First-principles data

Compound & Space group & Theory & Result \\
\hline
double perovskite Cs2NaLaCl6 & - & r2SCAN+rVV10 & volume 32.2 A^3/atom \\
Rb2ZrF6 & P-3m1 & r2SCAN+rVV10 & net spin moment 0.00 μ_B/atom \\
KLiSe & P4/nmm, No. 129 & r2SCAN+rVV10 & formation energy -1.42 eV per atom \\
YbPtZn & Pnma & DFT (r2SCAN) & computed band gap 0.00 eV \\